crystal	case	theory	Psp (half the switching charge along c) [μC/cm²]
wurtzite GaN alloyed with Y at 33.3% of the cation sites	(0001) layer under equibiaxial strain of +2%, one Ga32Y16N48 special quasi-random cell, domain-wall-free polarity inversion through the h-BN-like layered structure	DFT-r2SCAN	95.7